DFT results

Sc$_2$SiSe [Cmcm]; r²SCAN; average volume per atom 19.2 A^3/atom